DFT results

formula & space group & theory & remark & formation energy from the elements [eV atom⁻¹] \\
\hline
YScO3 & R3c & PBEsol & - & -3.62 \\
TaWZr2C4 & Pmm2 & PBEsol & - & -0.15 \\
Pt2CuGa & I4/mmm & PBEsol & - & -0.49 \\
N6Sc5Y & P2/m & rMS-RPBEl & doubtful: it includes the strain energy of another functional's geometry & -1.75 \\
CaCdF2Cl2 & P2/m & SevenNet-0+D3(BJ) (machine-learned potential) & - & -2.50 \\
BaBrCaP & R3m & PBEsol & - & -1.62 \\
N4RuTiW2 & Amm2 & PET-OMAD-S (machine-learned potential) & - & -0.63 \\
ordered MgS0.25Se0.75 & Amm2 & LDA+SOC & - & -1.30 \\
GeNV2 & P63/mmc & r2SCAN+SOC & - & -0.79 \\
Al2CaTe4 & I422 & PBEsol & - & -0.74 \\
CSc3Sn & Pm-3m & r2SCAN & - & -0.94 \\
ordered AgAlSTe0.5Se0.5 & P1 & PET-OMAD-S (machine-learned potential) & - & -0.57 \\
MnW3B8 & Fmmm & r2SCAN+rVV10 & not the ground state & -0.16 \\
Br2Cl4Cs2Te & I4/mmm & r2SCAN & - & -1.48 \\
Mo6GeSi & Pm-3 & HSE06 & - & -0.25 \\
ordered In0.25Ga0.5Al0.25As & Amm2 & PBEsol & - & -0.29 \\
AgIr2Y2 & Immm & r2SCAN & - & -0.70 \\
LaLuPt2 & Amm2 & r2SCAN+SOC & - & -1.25 \\
IrAsTe & Pmn21 & LDA & - & -0.28 \\
Nb3Sc4Se & Cmmm & OFR2 & - & 0.19 \\
ZrSnPtS4Se2 & Cm & rVV10 & - & -0.77 \\
Ag8Ni & I4/mmm & AM05 & - & 0.08 \\
Ga2HgSeTe3 & P1 & PET-OMat-S (machine-learned potential) & - & -0.35 \\
Ag2SSe3SiZn & P1 & HSE06 & - & -0.53 \\
Al3Co2Nb3 & P-62m & r2SCAN & - & -0.28 \\
Bi2Pb3Se6 & R-3m & r2SCAN+rVV10 & - & -0.56 \\
ordered CsNa0.5Li0.5Te & P-4m2 & PBEsol & - & -1.03 \\
MoP4Ta2Zr & Pmm2 & rMS-RPBEl & doubtful: it includes the strain energy of another functional's geometry & -0.89 \\
FeNb2O9Pb3 & P-3m1 & r2SCAN & - & -2.05 \\
Li6AgAuO2 & P-6m2 & WC & doubtful: it includes the strain energy of another functional's geometry & -0.94 \\
ordered In0.5Ga0.25Al0.25Sb & P3m1 & r2SCAN & - & -0.22 \\
BrFILa & R3m & RPA@r2SCAN & - & -2.88 \\